r²SCAN predicts that scandium(III) selenide(010) (space group P2_1/m) (9.5 Å thick film) has an electron affinity of 4.32 eV.

r²SCAN gives Ti5TaRu6 (space group Immm) a lattice parameter a of 4.361 Å, a unit cell dimension b of 6.163 Å, a lattice parameter c of 13.07 Å, a crystal density of 9.706 g/cm³, an average nearest-neighbor distance of 2.655 Å and a closest atom–atom distance of 2.646 Å.